Simulation summary

aqueous [VOF(OH)2(H2O)]⁻, distorted trigonal bipyramidal, doublet by ωB97M-V/SMD//B3LYP-D4 with no outer waters → spin population ρ_s(V) 1.07